Simulation summary

According to r2SCAN, Y5Cd2Bi (I4/mcm) has a spin polarisation of the current, negative for the minority spin of 0.00 %, a lowest plasma frequency of any direction of 1.62 eV, a highest plasma frequency of any direction of 1.76 eV, a resistivity times mean free path of 43.2 10⁻¹⁶ Ω m², a resistivity times mean free path, along the best axis of 38.0 10⁻¹⁶ Ω m² and a resistivity times mean free path, along the worst axis of 46.3 10⁻¹⁶ Ω m².
At the r2SCAN level, Ta2O3N (Pn-3m) shows a spin polarisation of the current, negative for the minority spin of 98 %, a lowest plasma frequency of any direction of 2.64 eV, a highest plasma frequency of any direction of 2.64 eV, a resistivity times mean free path of 17.2 10⁻¹⁶ Ω m², a resistivity times mean free path, along the best axis of 17.2 10⁻¹⁶ Ω m² and a resistivity times mean free path, along the worst axis of 17.2 10⁻¹⁶ Ω m².
According to r2SCAN, Tm26S33 (Cm) has a spin polarisation of the current, negative for the minority spin of 0.00 %, a lowest plasma frequency of any direction of 0.47 eV, a highest plasma frequency of any direction of 2.99 eV, a resistivity times mean free path of 37.9 10⁻¹⁶ Ω m², a resistivity times mean free path, along the best axis of 25.2 10⁻¹⁶ Ω m² and a resistivity times mean free path, along the worst axis of 659.4 10⁻¹⁶ Ω m².
According to r2SCAN, MgCuSi (P6_3/mmc) has a spin polarisation of the current, negative for the minority spin of 0.00 %, a lowest plasma frequency of any direction of 6.12 eV, a highest plasma frequency of any direction of 9.63 eV, a resistivity times mean free path of 9.7 10⁻¹⁶ Ω m², a resistivity times mean free path, along the best axis of 6.5 10⁻¹⁶ Ω m² and a resistivity times mean free path, along the worst axis of 13.0 10⁻¹⁶ Ω m².
According to r2SCAN, IrTe2 (Pnma) has a spin polarisation of the current, negative for the minority spin of 0.00 %, a lowest plasma frequency of any direction of 0.83 eV, a highest plasma frequency of any direction of 2.84 eV, a resistivity times mean free path of 51.2 10⁻¹⁶ Ω m², a resistivity times mean free path, along the best axis of 27.3 10⁻¹⁶ Ω m² and a resistivity times mean free path, along the worst axis of 199.6 10⁻¹⁶ Ω m².
According to r2SCAN, Ta5ZnGe2 (I4/mcm) has a spin polarisation of the current, negative for the minority spin of 0.00 %, a lowest plasma frequency of any direction of 2.84 eV, a highest plasma frequency of any direction of 3.30 eV, a resistivity times mean free path of 21.0 10⁻¹⁶ Ω m², a resistivity times mean free path, along the best axis of 19.5 10⁻¹⁶ Ω m² and a resistivity times mean free path, along the worst axis of 24.5 10⁻¹⁶ Ω m².
At the r2SCAN+rVV10 level, HfTe3 (P2_1/m) shows a spin polarisation of the current, negative for the minority spin of 0.00 %, a root-mean-square Fermi velocity of 6.90 10⁵ m/s, a lowest plasma frequency of any direction of 0.79 eV, a resistivity times mean free path of 30.0 10⁻¹⁶ Ω m², a resistivity times mean free path, along the best axis of 13.7 10⁻¹⁶ Ω m² and a resistivity times mean free path, along the worst axis of 320.0 10⁻¹⁶ Ω m².
According to r2SCAN, MgCu4As2 (R-3m) has a spin polarisation of the current, negative for the minority spin of 0.00 %, a lowest plasma frequency of any direction of 3.68 eV, a highest plasma frequency of any direction of 3.97 eV, a resistivity times mean free path of 23.6 10⁻¹⁶ Ω m², a resistivity times mean free path, along the best axis of 22.6 10⁻¹⁶ Ω m² and a resistivity times mean free path, along the worst axis of 26.1 10⁻¹⁶ Ω m².